Compound & Case & Functional & Remark & Result \\
\hline
monoclinic HfO$_{2}$(-111) hydroxylated to 2.3 bridged and 2.3 terminal OH groups/nm² & surface O atom (bonded to 3 Hf, and to Hf of the adsorbate; 1.3 Å below the adsorbate-free surface's top heavy atom) beside the adsorbed product of the step O-Hf(NMe2)3* → O-Hf(NMe2)(NMeCH2)* + HNMe2 (earlier: Hf(NMe2)4 binds at O-H and loses NMe2 as HNMe2), surface coverage 0.76 nm⁻² & PBEsol ΔSCF on r2SCAN+rVV10 geometries & its lab check passed, but had no case like this; the product may have lower forms & O 1s binding energy (referenced to the vacuum level of the adsorbate-free surface, calibrated to one measured line) 535.64 eV; binding energy offset of the oxygen 1s photoemission peak from the substrate's own peak 0.29 eV \\
hydroxylated α-cristobalite SiO$_{2}$(101) (single silanols, 4.9 OH/nm²) & O atom (in AlCl3HHfO2; bonded to Al and Hf) of the adsorbed product of the step Al-O-H* + HfCl4 → Al-O-HfCl3* + HCl (earlier: AlMe3 monomer binds at O-H and loses Me as CH4, then H2O replaces the grafted group's Me with OH, releasing CH4 (twice)), surface coverage 0.61 nm⁻² & r2SCAN ΔSCF on r2SCAN+rVV10 geometries & its lab check passed, but had no case like this; the product may have lower forms & O 1s binding energy (referenced to the vacuum level of the adsorbate-free surface, calibrated to one measured line) 536.57 eV; binding energy offset of the oxygen 1s photoemission peak from the substrate's own peak -1.40 eV; initial-state term of ΔE$_{B}$(O 1s) relative to the substrate line -0.66 eV; final-state term of ΔE$_{B}$(O 1s) relative to the substrate peak -0.74 eV \\
bare α-Al2O3(0001) & surface O atom (bonded to 5 Al; 4.4 Å below the adsorbate-free surface's top heavy atom; one of 3 alike) beside reacted SiH2I2 (split into SiH (on O), H (on Al) and 2 × I (on Al)), coverage 0.73 per nm² & PBEsol ΔSCF on r2SCAN+rVV10 geometries & its lab check passed, but had no case like this; other products may be lower & O 1s binding energy (referenced to the vacuum level of the adsorbate-free surface, calibrated to one measured line) 536.18 eV; binding energy offset of the oxygen 1s photoemission peak from the substrate's own peak 0.72 eV \\